{"compound": "amorphous Ga-Zn oxide (Ga:Zn = 5:1)", "system": "Ga atom (bonded to 4 O at 1.80 to 1.88 Å) (the lower in coupling of 2 such), defect-free, quenched sample 7", "method": "r2SCAN meta-GGA", "remark": "such values missed their lab check; a learned potential made the glass", "quadrupole coupling C_Q of ⁷¹Ga [MHz]": -16.6, "field-gradient asymmetry η": 0.54}
{"compound": "a-In–Ga–Zn–O with cation ratio In:Ga:Zn = 3:2:1", "system": "O atom (bonded to 3 Ga; 3.82 Å from the defect) at interstitial H (charge -1; as H on metal; nearest metals Zn at 1.7 Å, In at 1.8 Å, In at 2.6 Å, In at 3.3 Å and Ga at 3.7 Å)", "method": "LAK on r²SCAN geometries", "remark": "such values missed their lab check; a learned potential made the glass; usually not the lowest form at this charge", "quadrupole coupling C_Q of ¹⁷O [MHz]": 5.39}
{"compound": "boron arsenide", "space_group": "F-43m", "system": "under uniaxial tension along [221], all other stress components relaxed", "method": "r2SCAN meta-GGA", "Young's modulus (at small strain) [GPa]": 331}
{"compound": "nickel monosilicide", "space_group": "Pnma", "system": "Cu randomly substituted for Ni, 24% of Ni sites, equivalent to 12.0 per 100 total lattice sites", "method": "DFT (PBEsol)", "remark": "a cell changed shape, which a film might not allow", "typical distance from Cu to the nearest Cu [Å]": 2.66, "typical distance from Cu to the nearest Ni [Å]": 2.63, "typical distance from Cu to the nearest Si [Å]": 2.33, "typical distance from Ni to the nearest Ni [Å]": 2.65, "typical distance from Ni to the nearest Si [Å]": 2.27, "typical distance from Si to the nearest Si [Å]": 2.63}
{"compound": "SiH2(NHtBu)2 adsorbed on hydroxylated rutile SnO2(110), with 4.7 terminal OH and 4.7 bridging OH per nm²", "system": "coverage 0.58 × 10¹⁴ cm⁻², molecular state", "method": "HSE06-D3//r²SCAN+rVV10", "remark": "not checked against measurements; depends on the slab's thickness; at best metastable, as a reacted form is lower in r2SCAN+rVV10", "adsorption energy (negative if bound) [eV]": -0.97}
{"compound": "sapphire (aluminum oxide)", "system": "defect pair of a fluorine substitutional on oxygen and a germanium substitutional on aluminum, charge -1, spin 1/2, about C1 symmetry, nucleus: F with 3 Al at 1.80 to 2.02 Å, part of the defect, 2.24 Å from the atom with the most spin", "method": "r²SCAN on HSE06 geometries", "remark": "this charge is never the stable one; in a test radical the isotropic part was over 25% off the all-electron value", "isotropic ¹⁹F hyperfine coupling a [MHz]": -113, "axial ¹⁹F hyperfine coupling b (A∥ = a + 2b) [MHz]": 24.4}
{"compound": "a-In–Ga–Zn–O with cation ratio In:Ga:Zn = 2:3:1", "system": "O atom (bonded to 3 In and 1 Ga; 2.84 Å from the defect) at an O vacancy (charge +2; the missing O was bonded to 2 In, 1 Ga and 1 Zn; nearest metals In at 2.1 Å, Ga at 2.2 Å, In at 2.3 Å, Zn at 2.6 Å and In at 3.2 Å)", "method": "r2SCAN meta-GGA", "remark": "such values missed their lab check; a learned potential made the glass", "quadrupole coupling C_Q of ¹⁷O [MHz]": 2.67, "field-gradient asymmetry η": 0.23}
{"compound": "clean Ge(100)-p(2×2) surface with asymmetric dimers", "system": "surface Ge atom (bonded to 3 Ge, and to O of the adsorbate; 0.7 Å below the adsorbate-free surface's top heavy atom) beside intact adsorbed CF3COOH, coverage 0.78 × 10¹⁴ cm⁻²", "method": "r²SCAN+rVV10", "shortest bond length Ge-Ge [Å]": 2.45, "longest bond length Ge-Ge [Å]": 2.46, "bond length Ge-O (to the adsorbate) [Å]": 1.89}
{"compound": "the gas-phase protolysis WOF4 + (CH3)3CNH2 → WO((CH3)3CNH)F3 + HF", "method": "PW6B95-D3(BJ)//ωB97X-D3(BJ)", "remark": "the same calculation in ωB97M-V missed its lab check on transition metals' reaction enthalpies", "reaction enthalpy at 298 K [kJ/mol]": 17.8}
{"compound": "initially clean Rh(111) after adsorption of 1.3 Br atoms per nm²", "system": "reaction Br(g) → Br(surface), cell area 0.75 nm²", "method": "rev-vdW-DF2//r²SCAN+rVV10", "remark": "r2SCAN+rVV10 missed its lab check; its electronic state is in doubt; r2SCAN+rVV10's magnetism here may be an artefact", "mean reaction energy (from zero up to this coverage) [eV]": -3.40}
{"compound": "Be-doped AlP (F-43m, 6.25% of Al sites substituted, 1.5×10²¹ cm⁻³)", "system": "neutral dopants in a periodic supercell, undoped r2SCAN lattice parameters, without SOC", "method": "LAK on r²SCAN geometries", "remark": "not checked against measurements", "number of free holes per dopant": 1}
{"compound": "monoclinic zirconium dioxide", "system": "germanium substitutional on zirconium, direction-averaged, at a neutral defect density of 1e20 cm^-3", "method": "PBEsol (partly with r²SCAN force constants) + T-matrix and Boltzmann transport", "remark": "the same calculation in r2SCAN missed its lab check; the host's anharmonic force constants fit less well than usual", "reduction of the lattice thermal conductivity at 300 K [%]": 8.9, "added thermal resistivity at 300 K [m K/kW]": 9.1}
{"compound": "the reaction IrF6* → IrF5* + F* on Ir(211) precovered with 11.0 F per nm²", "system": "1.09 nm² cell", "method": "harmonic transition-state theory on r²SCAN+rVV10//rev-vdW-DF2", "remark": "the same calculation in rev-vdW-DF2 missed its lab check on clean surfaces' barriers; the barrier may be too high, as the path starts above the reactants' lowest state; the layer rearranges into a higher form than its reference, and a lower one may exist; a lower path, on which other bonds change too, may exist; may be too fast, as any rise to the separated fragments isn't counted", "log10 of the reaction probability per collision from the gas (300 °C, if the layer doesn't block it)": -1.7}
{"compound": "ferroelectric Pca2_1 HfO2(001) film sandwiched between Zr-terminated ZrB2(0001) electrodes under short-circuit conditions", "system": "film: 8 cation layers, single domain, electrodes: AlB2-type ZrB2 strained to film, interfaces: abrupt, polarization reference: cubic fluorite", "method": "LDA on r²SCAN+rVV10 geometries", "remark": "the same calculation in HSE06 missed its lab check", "electron barrier (interface that the polarization points away from) [eV]": 0.90, "electron barrier (interface that the polarization points toward) [eV]": 0.36, "hole barrier (interface that the polarization points away from) [eV]": 3.37, "hole barrier (interface that the polarization points toward) [eV]": 3.91}
{"compound": "Ta_Hf defect near the interface between amorphous HfO2 and the amorphous InGaZn4O7 beneath it", "system": "z = 0.8 Å into a-HfO2 (z = 0 at interface 1), bonding neighbors: 5 O", "method": "HSE06 hybrid DFT", "remark": "one site in one model; shallow levels aren't counted; includes a wider rearrangement of the stack", "stable charge across the gap of amorphous InGaZn4O7 [e]": 1}
{"compound": "β-Si3N4(0001) covered with NH2 (6.0 nm⁻²) and NH (6.0 nm⁻²)", "system": "band of the antisymmetric deformation of CH3 bonded to C (4 modes per cell) at the reacting site after the step Ru(dmbd)(CO)3 → Ru(dmbd)(CO)2* + CO (dmbd = 2,3-dimethylbutadiene), simulation cell of 1.5 nm²", "method": "r²SCAN+rVV10", "remark": "such values missed their lab check in r2SCAN+rVV10; the product may have lower forms", "harmonic wavenumber (intensity-weighted mean) [cm-1]": 1471, "harmonic wavenumber with D in place of H [cm-1]": 1059}
{"compound": "a-In–Ga–Zn–O with cation ratio In:Ga:Zn = 2:1:2", "system": "In atom (bonded to 4 O; 3.48 Å from the defect) at interstitial H (charge -1; as H on metal; nearest metals Zn at 1.6 Å, Ga at 2.9 Å, In at 3.0 Å, Zn at 3.0 Å and In at 3.5 Å)", "method": "LAK on r²SCAN geometries", "remark": "such values missed their lab check, which had only other elements; a learned potential made the glass; usually not the lowest form at this charge", "quadrupole coupling C_Q of ¹¹⁵In [MHz]": 258}
{"compound": "diamond cubic silicon", "system": "defect pair of a substitutional gold dopant and lithium at an interstitial site, spin magnetic moments of 3 and 2 μB in charge states +1 and 0, respectively", "method": "DD-r²SCAN", "remark": "the spin is unsure", "mass-weighted displacement ΔQ between the charge states (+1/0) [amu^½ Å]": 1.10, "largest displacement of an atom between the charge states (+1/0) [Å]": 0.06}
{"compound": "Ba-substituted Pbca ZrO2 (antipolar orthorhombic), Ba/(all cations) = 6.25%, compensating O vacancy site fraction = 3.12%", "system": "epitaxial constraint: polar phase (001), biaxial strain 0%, orientation of lowest energy for this phase, 1 SQS, Zr30Ba2O62", "method": "DFT (PBEsol)", "remark": "not checked against measurements", "shortest edge of the pseudocubic cell [Å]": 5.049, "middle edge of the pseudocubic cell [Å]": 5.132, "longest edge of the pseudocubic cell [Å]": 5.299}
{"compound": "HZO", "space_group": "Pc", "system": "platinum substitutional on hafnium, polar orthorhombic phase, Hf and Zr in alternate (001) planes, charge +1, spin 1/2, about C1 symmetry, nucleus: O with 1 Pt at 1.92 Å, 1 Zr at 2.38 Å and 1 Hf at 2.43 Å, with the most spin", "method": "r²SCAN on HSE06 geometries", "remark": "in a test radical the isotropic part was over 25% off the all-electron value", "isotropic ¹⁷O hyperfine coupling a [MHz]": -65.6, "axial ¹⁷O hyperfine coupling b (A∥ = a + 2b) [MHz]": -77.1}
{"compound": "uncoated MgO(100) substrate", "system": "ordered monolayer of the amine C4H11N (R-NH2 → RNH2*, R = butyl)", "method": "optB88-vdW on rev-vdW-DF2 geometries", "remark": "this kind of calculation missed its lab check", "packing density with the lowest energy per molecule (out of 3.25, 3.79 and 4.55) [molecules/nm²]": 3.25}
{"compound": "one H atom on freestanding h-BN monolayer with a V_B defect having its 3 rim sites occupied by substitutional O", "method": "transition-state theory on RPBE-D3(0) on r²SCAN+rVV10 geometries", "remark": "not checked against measurements; the atom probably desorbs more easily than it passes; rough, by a factor of ten or more; no tunnelling", "log10 of the rate of crossing the barrier through the sheet in s⁻¹ (from where it lands, 25 °C)": -9.1, "log10 of the rate of crossing the barrier through the sheet in s⁻¹ (from where it lands, 400 °C)": 2.1}
{"compound": "amorphous InZnO_x (In/Zn = 5/1)", "system": "In atom (bonded to 5 O at 2.06 to 2.30 Å) (the higher in coupling of 2 such), defect-free, melt-quenched sample 5", "method": "r2SCAN meta-GGA", "remark": "such values missed their lab check, which had only other elements; a learned potential made the glass", "quadrupole coupling C_Q of ¹¹⁵In [MHz]": 216, "field-gradient asymmetry η": 0.66}
{"compound": "Si3N4/Al0.25Ga0.75N stack with interfaces on the polar Al0.25Ga0.75N faces", "system": "Al atom (bonded to 3 N at 1.87 to 1.88 Å and 1 Se at 2.38 Å; bonded to the added Se; 1.0 Å into the Al0.25Ga0.75N from the interface at the metal face (0001) of Al0.25Ga0.75N) at an N dangling bond (backed by two Si and one Al) with Se in place of the N (charge +1; spin moment 1 μB; 1.4 Å into the amorphous Si3N4 from the interface at the metal face (0001) of Al0.25Ga0.75N) in a stack", "method": "r²SCAN ΔSCF on HSE06 geometries", "remark": "atoms' shifts narrowly missed their lab check; one small model of the interface; the mean of any spin-split line; its carriers may lie in a trap of the stack's own; the frozen core made Al's shifts 12% off in test molecules", "core-level Al 2p binding-energy shift (relative to the same atom without the defect) [eV]": -0.02}